Calculated properties

## FE BaTiO3 (tetragonal, P4mm, (001) orientation) between the Ni-terminated faces of two NiAl(001) electrodes shorted together, 17 cation planes thick, ending in TiO2, CsCl-type NiAl strained to fit the film, abrupt single-domain model, at the interface that the polarization points toward
r²SCAN+rVV10 results
remark: not checked against measurements
areal density of contacts from the film's Ti to the electrode's Al: 6.4 per nm²
shortest length of contacts from the film's Ti to the electrode's Al: 3.22 Å
mean length of contacts from the film's Ti to the electrode's Al: 3.22 Å

## FE BaTiO3 (tetragonal, P4mm, (001) orientation) between the Co-terminated faces of two CoAl(001) electrodes shorted together, 16 cation planes thick, ending in TiO2 below and BaO above, CsCl-type CoAl strained to fit the film, abrupt single-domain model, polarized toward the top interface, at the interface that the polarization points away from
r²SCAN+rVV10 results
remark: not checked against measurements
areal density of contacts from the film's Ti to the electrode's Al: 6.4 per nm²
shortest length of contacts from the film's Ti to the electrode's Al: 3.26 Å
mean length of contacts from the film's Ti to the electrode's Al: 3.26 Å